| formula | space group | system | method | hole effective mass (harmonic mean over directions) [m₀] | strain energy [meV/atom] | axial stress under uniaxial loading (tensile positive) [GPa] |
|---|---|---|---|---|---|---|
| AlSiO3 | P-31m | -2% uniaxial strain along [1-100] | PBEsol | 0.816 | 4.332 | -6.484 |